Computed values

Q: What does HISS give for O interstitial defect in amorphous InGaZnO4, cooling rate = 270 K/ps (at a site where it rests at charge 0 as a peroxide ion, with O bonded to Zn at 2.00 Å, In at 2.09 Å, and O bonded to In at 2.12 Å, Zn at 2.27 Å, Zn at 2.32 Å, Fermi level at the conduction band minimum, against ½O2) (remark: a learned potential made the glass; not checked against measurements, and a related check on crystals missed; one site in one model)?
A: The energy of formation for charge state 0 is 0.73 eV.